{"formula": "ordered Mg₀.₈Cd₀.₂S", "sg": "R3m", "xc": "HSE", "calculated energy gap [eV]": 3.34}
{"formula": "Ba4Nb2WO12", "sg": "R3m", "xc": "r²SCAN+rVV10", "shear modulus μ [GPa]": 67, "modulus of elasticity [GPa]": 170}
{"formula": "(1 1 1) intermetallic Sc₁₂Co₆In surface", "sg": "Im-3", "xc": "r²SCAN", "work function Φ [eV]": 3.80}
{"formula": "intermetallic Fe₄₈ZnSn₁₅", "sg": "Fmm2", "xc": "r²SCAN", "bulk elastic modulus [GPa]": 123}